First-principles data

Task: estimate the rev-vdW-DF2//r²SCAN+rVV10 result for the reaction O-H* + HfI4 → O-HfI3* + HI on OH-terminated amorphous HfO2 (6.7 OH nm⁻²) (slab cell with a surface area of 1.19 nm²) (remark: not checked against measurements; one patch of a glass that a learned potential made).
Answer: E(adsorbed products) − E(separated reactants) -2.02 eV, reaction energy from the separated reactants to the separated products -1.60 eV and byproduct desorption energy, E_des 0.42 eV

Q: What does r2SCAN give for an O atom (neighbours Zn at 1.97 Å (which has 4 O), Zn at 1.98 Å (4 O), In at 2.15 Å (5 O), In at 2.22 Å (6 O); 2.53 Å from the defect) at an O vacancy (charge +1; the missing O was bonded to 2 In and 1 Zn; nearest metals In at 2.0 Å, In at 2.0 Å, Zn at 2.2 Å, Zn at 3.1 Å and Ga at 3.1 Å) in low-density amorphous InGaZnO4 (5.24 g/cm³) (remark: not checked against measurements; a learned potential made the glass; this form is never the stable one in HSE06)?
A: The ¹⁷O isotropic hyperfine coupling constant is -65.3 MHz, the ¹⁷O hyperfine coupling Axx (smallest-magnitude principal value) is -54.3 MHz, the principal ¹⁷O hyperfine coupling constant of intermediate magnitude is -54.4 MHz and the principal ¹⁷O hyperfine coupling constant of largest magnitude is -87.2 MHz.

Task: estimate the ωB97M(2) with measured sublimation enthalpies result for the reaction Ru(PhEt)(chd)(g) + 16 O3(g) → Ru(s) + C6H6(g) + 8 CO2(g) + 6 H2(g) + 16 O2(g) (PhEt: ethylbenzene, chd: 1,3-cyclohexadiene) (remark: the same calculation in ωB97M-V missed its lab check).
Answer: ΔH_298K for the reaction -62.36 eV

Q: What does r²SCAN on HSE06 geometries give for a complex of Ni at an interstitial site and substitutional Al (Ni(i)–Al(Si)) in Si-I (charge 0, spin 1/2, about Cs symmetry, nucleus: Si with 1 Ni at 2.32 Å and 4 Si at 2.35 to 2.45 Å, 2.32 Å from the atom with the most spin)?
A: The ∫(ρ↑ − ρ↓) dV over the atom's Voronoi cell is 0.064 electrons.